Calculated properties

DFT (PBEsol) run on Au3 Lu2 [I4/mmm] finished: logarithmic average phonon frequency ω_log = 7.7 meV, electron–phonon coupling constant times mean square phonon energy = 30 meV²